MoPt2Si3 (Pmc21), Ag substituting for Pt (10-fold site), 1 in 8
functional: r2SCAN
DOS near EF (about ±0.4 eV): 0.239 states/eV per atom

PbTe3 (P4/nmm), substitutional aluminum impurity at the lead site (Al_Pb), 1-in-8 replacement
functional: r2SCAN
DOS near EF (about ±0.4 eV): 0.438 states/eV per atom

Rh5CrV2 (Amm2)
functional: PBEsol
remark: not the ground state
formation energy per atom: -0.31 eV/atom

ZnCoRhTa (I-4m2)
functional: HSE12+SOC
DOS near EF (about ±0.2 eV): 0.241 states/eV per atom
Fermi velocity averaged over the Fermi surface: 7.528 10⁵ m/s

ZnIr3V2 (P4/mmm)
functional: PBEsol
remark: without LO-TO splitting
highest optical phonon frequency at Γ: 303 cm⁻¹

HfScN2 (R-3m)
functional: r2SCAN
volume per atom: 11.5 Å^3/atom

ordered Ta0.4Nb0.6 (Fmmm)
functional: PBEsol
volume per atom: 17.6 Å^3/atom

Y2PdAu3Ga4 (P-4m2), neutral Au vacancy (4-fold site), 30-atom cell
functional: PBEsol
DOS near EF (about ±0.4 eV): 0.463 states/eV per atom

Pt2ScLa (P4/mmm)
functional: PBEsol
volume per atom: 20.0 Å^3/atom

Ni8ScLa3 (Cm)
functional: r2SCAN
DOS near EF (about ±0.4 eV): 0.631 states/eV per atom

Ti3W2Zn (P4/mmm), (110) surface, 9.0 Å film
functional: rev-vdW-DF2
work function φ: 4.86 eV

Sc4BBi2 (I4/mmm), (001) surface, 15.0 Å film
functional: HISS+SOC
work function φ: 2.74 eV